rev-vdW-DF2 gives surface decomposition of CH₂C(CH₂)NH₂* to CH₂C(CH₂)NH* + H* on the Si termination of NiSi₂(111) a N-H distance in the transition state (breaking bond) of 1.49 Å, a magnitude of the transition state's imaginary frequency (rigid slab) of 765 cm-1, a net Bader charge on the adsorbate in the transition state of -1.30 e and a zero-point correction to the forward barrier of -0.19 eV.
rev-vdW-DF2 predicts that the reaction NH2* → NH* + H* on Ni/Si-terminated NiSi(010) (axes b < a < c) has a N-H distance in the transition state (breaking bond) of 1.54 Å, a magnitude of the transition state's imaginary frequency (rigid slab) of 1139 cm-1, a net Bader charge on the adsorbate in the transition state of -1.20 e and a zero-point correction to the forward barrier of -0.23 eV.